Calculated properties

At the r2SCAN with spin–orbit coupling level, ClFeO in #59 shows a local orbital moment on Fe for spin quantisation along the a axis of 0.021 μ_B, an iron orbital moment m_orb for the [0 1 −0.77] spin direction of 0.020 μ_B and a chlorine orbital moment m_orb for the [0 1 −0.77] spin direction of 0.004 μ_B.

According to r2SCAN with spin–orbit coupling, Ti3Fe8In in R3m has an In orbital moment for magnetization along the c axis of 0.003 μ_B and a local orbital moment on In for spin quantisation along the a axis of 0.004 μ_B.